Within HSE06, BaPb2Zr3O9 in C2 is found to have an energy of mixing from PbZrO3 and BaZrO3 in the Amm2 structure of 2.068 meV/atom.